First-principles data

When charge-compensated Ga-doped tetragonal ZrO₂ (P42/nmc) with Ga on 12.5% of cation sites and vacancies on 3.12% of O sites (coherent with the (111) plane of the polar phase at -2% biaxial strain, in its own most stable orientation, one SQS supercell (Zr₂₈Ga₄O₆₂)) is calculated with r2SCAN+rVV10 (remark: the tetragonal cell is distorted, and is tetragonal only on average), the volume per cation site is 33.08 Å³ and the mean in-plane stress (positive if tensile) is -2.2 GPa. When rock-salt GaN co-doped with 25 at.% Mg and 12.5 at.% Ta (cation basis) (cell and ions relaxed to zero stress, single Ga₃₀Mg₁₂Ta₆N₄₈ SQS cell) is calculated with r2SCAN+rVV10, the volume per cation site is 19.57 Å³. When wurtzite AlN co-doped with Mg (8.33% of cation sites) and Zr (8.33% of cation sites) (no applied stress, one quasirandom Al₄₀Mg₄Zr₄N₄₈ supercell, single-domain homogeneous reversal by way of the h-BN-type structure) is calculated with r2SCAN+rVV10, the volume per cation site (at the transition state) is 20.72 Å³, the c/a ratio (at the transition state) is 1.297 and the calculated band gap (at the transition state) is 2.20 eV. We ran r2SCAN+rVV10 on antipolar orthorhombic (Pbca) HfO2 with Y on 6.25% of the cation sites, Sc on 6.25% of the cation sites and compensating vacancies on 3.12% of the O sites (stress-free, one quasi-random Hf28Y2Sc2O62 cell) and found that its volume per cation site is 33.38 Å³. When Pca2₁ ZrO₂ with 3.12% Sr on cation sites, compensated by vacancies on 1.56% of O sites ((111) film, biaxial strain ε = +2%, one Zr₃₁SrO₆₃ quasirandom cell, lowest-lying unconstrained +P to −P path found, 32 f.u.) is calculated with r2SCAN+rVV10, the volume per cation site (at the transition state) is 34.67 Å³ and the calculated band gap (at the transition state) is 4.19 eV. We ran r2SCAN+rVV10 on calcium and vanadium co-doped AlN, hexagonal BN-like polymorph with planarity enforced, 8.33% and 4.17% of cation sites respectively (cell and ions relaxed to zero stress, single Al₄₂Ca₄V₂N₄₈ SQS cell) and found that its volume per cation site is 20.44 Å³ and its c/a ratio is 1.263. When wurtzite AlN with Y on 25% of the cation sites, with the dopants filling whole columns along c (stress-free, Al36Y12N48 cell, uniform polarization reversal through the layered hexagonal structure) is calculated with r2SCAN+rVV10, the volume per cation site (at the transition state) is 23.22 Å³, the c/a ratio (at the transition state) is 1.322 and the calculated band gap (at the transition state) is 1.77 eV. We ran r2SCAN+rVV10 on Sr-doped wurtzite ZnO with Sr on 16.7% of cation sites (unstressed, one Zn₄₀Sr₈O₄₈ SQS, +P to −P along the lowest unconstrained path located, 48 f.u. switched) and found that its volume per cation site (at the transition state) is 26.20 Å³, its c/a ratio (at the transition state) is 1.607 and its calculated band gap (at the transition state) is 1.53 eV. When charge-compensated Al-doped tetragonal HfO₂ (P42/nmc) with Al on 6.25% of cation sites and vacancies on 1.56% of O sites (coherent with the (111) plane of the polar phase at +2% biaxial strain, in its own most stable orientation, one SQS supercell (Hf₃₀Al₂O₆₃)) is calculated with r2SCAN+rVV10 (remark: the tetragonal cell is distorted, and is tetragonal only on average), the volume per cation site is 33.54 Å³ and the mean in-plane stress (positive if tensile) is 4.3 GPa. We ran r2SCAN+rVV10 on HfO₂:Ca (3.12 cat%) in the monoclinic P21/c phase with compensating V_O on 1.56% of sites (coherent with the (111) plane of the polar phase at +3% biaxial strain, in its own most stable orientation, one SQS supercell (Hf₃₁CaO₆₃)) and found that its volume per cation site is 33.78 Å³ and its mean in-plane stress (positive if tensile) is 0.5 GPa. We ran r2SCAN+rVV10 on ZrO₂:Al (6.25 cat%) in the monoclinic P21/c phase with compensating V_O on 1.56% of sites (coherent with the (001) plane of the polar phase at +1% biaxial strain, in its own most stable orientation, one SQS supercell (Zr₃₀Al₂O₆₃)) and found that its volume per cation site is 34.52 Å³ and its mean in-plane stress (positive if tensile) is -3.1 GPa. When non-polar orthorhombic (Pbcn) HfO2 with Ba on 3.12% of the cation sites and compensating vacancies on 1.56% of the O sites (clamped to the polar phase's (001) plane at -3% biaxial strain, in its own lowest orientation, one quasi-random Hf31BaO63 cell) is calculated with r2SCAN+rVV10, the volume per cation site is 35.89 Å³ and the mean in-plane stress (positive if tensile) is -6.3 GPa. We ran r2SCAN+rVV10 on t-phase Hf₀.₅Zr₀.₅O₂ (space group P42/nmc) with 6.25 cation% Ti (coherent with the (001) plane of the polar phase at 0% biaxial strain, in its own most stable orientation, one SQS supercell (Hf₁₅Zr₁₅Ti₂O₆₄)) and found that its volume per cation site is 33.30 Å³ and its mean in-plane stress (positive if tensile) is -0.8 GPa. We ran r2SCAN+rVV10 on Lu-doped wurtzite AlN with Lu on 16.7% of cation sites ((0001) film, equibiaxial strain -3%, one SQS realization, cell contents Al₄₀Lu₈N₄₈) and found that its volume per cation site is 21.65 Å³, its c/a ratio is 1.661, its mean internal parameter u is 0.3757 and its mean in-plane stress (positive if tensile) is -12.4 GPa. We ran r2SCAN+rVV10 on zinc blende Ga0.75Sc0.25N with Y on 2.08% of the cation sites (stress-free, one quasi-random Ga35Sc12YN48 cell) and found that its volume per cation site is 24.32 Å³. We ran r2SCAN+rVV10 on tetragonal (P42/nmc) HfO2 (clamped to the polar phase's (101) plane at +3% biaxial strain, in its own lowest orientation) (remark: the tetragonal cell is distorted, and is tetragonal only on average) and found that its volume per cation site is 33.70 Å³ and its mean in-plane stress (positive if tensile) is 2.4 GPa. When wurtzite Al₀.₆₇Sc₀.₃₃N:Zn (12.5% of cation sites) with compensating N vacancies (4.17% of N sites) (unstressed, one Al₂₆Sc₁₆Zn₆N₄₆ SQS, +P to −P along the lowest unconstrained path located, 48 f.u. switched) is calculated with r2SCAN+rVV10, the volume per cation site (at the transition state) is 22.35 Å³, the c/a ratio (at the transition state) is 1.254 and the calculated band gap (at the transition state) is 0.88 eV. When Pca2₁ Hf₀.₅Zr₀.₅O₂ with 6.25% Al on cation sites, compensated by vacancies on 1.56% of O sites (coherent with the (111) plane of the polar phase at +3% biaxial strain, in its own most stable orientation, one SQS supercell (Hf₁₅Zr₁₅Al₂O₆₃)) is calculated with r2SCAN+rVV10 (remark: the best-oriented polar phase is strongly distorted), the volume per cation site is 34.01 Å³ and the mean in-plane stress (positive if tensile) is 6.3 GPa. We ran r2SCAN+rVV10 on wurtzite Al0.75Sc0.25N with Hf on 6.25% of the cation sites and compensating vacancies on 2.08% of the cation sites ((0001) film at -1% biaxial strain, one quasi-random Al32Sc12Hf3N48 cell) and found that its volume per cation site is 22.66 Å³, its c/a ratio is 1.537, its mean internal parameter u is 0.3987 and its mean in-plane stress (positive if tensile) is -3.2 GPa. We ran r2SCAN+rVV10 on monoclinic (P21/c) ZrO2 with Sc on 6.25% of the cation sites and compensating vacancies on 1.56% of the O sites (clamped to the polar phase's (111) plane at 0% biaxial strain, in its own lowest orientation, one quasi-random Zr30Sc2O63 cell) (remark: the monoclinic phase is strongly distorted) and found that its volume per cation site is 35.38 Å³ and its mean in-plane stress (positive if tensile) is 3.3 GPa. When HfO₂:Gd (6.25 cat%) in the monoclinic P21/c phase with compensating V_O on 1.56% of sites (coherent with the (111) plane of the polar phase at +3% biaxial strain, in its own most stable orientation, one SQS supercell (Hf₃₀Gd₂O₆₃)) is calculated with r2SCAN+rVV10, the volume per cation site is 34.12 Å³ and the mean in-plane stress (positive if tensile) is -0.3 GPa. When tetragonal (P42/nmc) HfO2 with Al on 6.25% of the cation sites, Ti on 3.12% of the cation sites and compensating vacancies on 1.56% of the O sites (stress-free, one quasi-random Hf29Al2TiO63 cell) is calculated with r2SCAN+rVV10 (remark: the tetragonal cell is distorted, and is tetragonal only on average), the volume per cation site is 32.83 Å³. We ran r2SCAN+rVV10 on tetragonal (P42/nmc) Hf0.5Zr0.5O2 with Ge on 9.38% of the cation sites (stress-free, one quasi-random Zr15Hf14Ge3O64 cell) and found that its volume per cation site is 33.22 Å³. When polar orthorhombic (Pca21) ZrO₂ with Ca on 3.12% of the cation sites and Mo on 3.12% of the cation sites (fully relaxed, one Zr₃₀CaMoO₆₄ SQS, uniform shift-across (SA) switching path through Pbcm, O passing through the cation planes) is calculated with r2SCAN+rVV10, the volume per cation site (at the transition state) is 33.15 Å³ and the calculated band gap (at the transition state) is 2.18 eV.